Computed values

r²SCAN+rVV10 gives Hf2Zr2S7Se (P3m1) an atomic volume of 23 Å^3/atom.
LDA gives CsCl-type MnRh a total magnetic moment per atom of 2.0 μB/atom.
HSE06 gives ordered Cs0.5Rb0.5CdBi (P4mm) a DOS within ~0.2 eV of E_F of 0.054 states/eV per atom.
MACE-MPA-0 (machine-learned potential) gives Cu2GeO4 (C2/c) (remark: doubtful: it relaxed to a cell whose proportions differ from the given one's by over 8%) an atomic volume of 12 Å^3/atom.
MS-B86bl predicts that V3W5 (Im-3m) ([111] axis strained uniaxially by -2.4%) has a DOS within ~0.2 eV of E_F of 0.552 states/eV per atom.
LDA gives Ir4SnZn3 (I4/mmm) a min. optical phonon freq. at Γ (imag. as negative) of 93.20 cm-1.
HSE06 predicts that B6As5Sb (Cm) (-2% biaxial strain in the (001) plane) has an atomic volume of 14 Å^3/atom.
HSE06 predicts that AsPb (P63/mmc) has a DOS within ~0.2 eV of E_F of 0.323 states/eV per atom and a Fermi-surface average of v_F of 8.854 10⁵ m/s.